DFT results

crystal  symmetry  functional  electric field gradient (EFG) Vzz at palladium nuclei [×10²¹ V/m²]  EFG asymmetry parameter η at the Pd site  abs(CQ) for Pd [MHz]  highest nuclear quadrupole resonance frequency of palladium [MHz]
orthorhombic Sr3Pd2Ga2 intermetallic  Pbcm, orthorhombic  r²SCAN  10.9  0.75  174  48.1